LDA predicts that Cs2PbGeI6 (space group Pmc21) has an electron effective mass of 0.49 electron masses.
LDA gives Li2SeS (space group #186) a volume of 16.6 Å³ per atom.
r2SCAN gives Be2YN2Br (space group #187) a density of states within about 0.2 eV of the Fermi level of 0.306 states/eV per atom.
PBE+D3(BJ) gives a two-dimensional crystal of NbSnSe2Te2 (space group #10) (number of layers: 2) a mean distance to the nearest neighbour of 2.671 Å, a height between the outermost atoms of 9.788 Å and a mean spacing of the layers of 6.237 Å.